Simulation summary

Calculations on C2Cl2Zr3 (space group #166) with DFT (r2SCAN) yield a net magnetization of 0.0 μB per atom.
Calculations on Rb2Sn4TeCl8 (space group I4/m) with HSEsol yield a formation energy from the elements of -1.2 eV/atom.
With r2SCAN+rVV10, we obtain for AgCuGa2Se2Te2 (space group #5) a phononic thermal conductivity κph parallel to the crystallographic a axis at 300 K from the BTE at the r2SCAN level of 2.20 W m⁻¹ K⁻¹, a component of the lattice thermal conductivity tensor along b at 300 K (DFT-r2SCAN, BTE) of 1.92 W m⁻¹ K⁻¹, a phonon thermal conductivity along the c axis at 300 K from r2SCAN Boltzmann transport calculations of 2.30 W m⁻¹ K⁻¹, a cutoff MFP giving half of the total lattice thermal conductivity at 300 K by the BTE with the r2SCAN meta-GGA of 61.5 nm, a lattice contribution to the thermal conductivity at 300 K (directional average, single isotope per element, r2SCAN + BTE) of 2.22 W m⁻¹ K⁻¹ and a 4-phonon to total scattering rate ratio τ_4ph⁻¹/τ_tot⁻¹ for heat-carrying modes at 300 K (r2SCAN with dispersion correction) of 20 %.
Calculations on marshite (copper monoiodide) with r2SCAN+rVV10 with the gap of HSE06, with independent particles yield an extinction coefficient k of the film at 193 nm of 1.17 and an index of refraction of the film at 193 nm of 2.12.
With r2SCAN+rVV10, we obtain for InW2O6 (space group Fm-3m) an energy width ΔE of the transparent range above the lowest plasmon resonance of 0.00 eV, a width of the photon-energy range with indefinite permittivity of 0.00 eV, a C* of 64, a perceptual lightness L* of 68, an a* value of 3 and a colour coordinate b* of 64.
Calculations on a BiLa7P3S3(3-2-12) slab (space group #146) with DFT (r2SCAN) yield a surface energy γ of 0.6 J m-2.
As measured, B3N3H6 (P43212) has a density of 1.115 g/cm³ (tetragonal, 115 K, calculated from lattice parameters). Calculations on B3N3H6 (space group P43212) with r2SCAN+rVV10 yield a ρ of 1.23 g/cc, an E_compound − E_competing phases of 125 meV/atom and an E_coh of 4.52 eV/atom.
Calculations on GaP2Rb6 (space group #72) (wavelength: 555, thickness: 200) with r2SCAN, from the optical spectrum yield a ħω_p (Drude) of 1.60 eV.
Calculations on MnPt5 (space group #65) with DFT (r2SCAN) (remark: the magnetic order is undecided) yield a net magnetization of 0.9 μB per atom.
Calculations on wurtzite cadmium monoxide (space group #186) with DFT (r2SCAN) yield a shear modulus of 15 GPa and a Young's modulus of elasticity of 44 GPa.
Calculations on Co3Fe3Ni2 (space group #166) with DFT (r2SCAN) yield a formation energy from the elements of -0.1 eV/atom.
Calculations on InS2Sc (space group #166) with r2SCAN+rVV10 yield a mean atomic volume of 22 Å³ per atom.